Calculated properties

r²SCAN predicts that a Be substitutional on Ga neighboring a B substitutional on Ga (Be_Ga–B_Ga) in wurtzite gallium nitride (defect charge 0, Cs point symmetry) has a ⟨d(B–N)⟩ over 3 N neighbors of the defect B of 1.634 Å, a ⟨d(Be–N)⟩ over 3 N neighbors of the defect Be of 1.702 Å and a net spin magnetic moment of 1 μB.